First-principles data

STF-type SiO2 at 336 K and 8 bar by PBE-D3(BJ) => excess energy over the quartz structure 10.8 kJ/mol per T